DFT results

formula, space group, theory, energy of mixing from Cu2In2SSe3 and Cu2In2STe3 in the C2 structure [meV/atom]
ordered CuInS0.5TeSe0.5, P1, PBE, 2.903